GeNS in Pbcn, orthorhombic; hybrid DFT (HSE06); computed bandgap energy 3.06 eV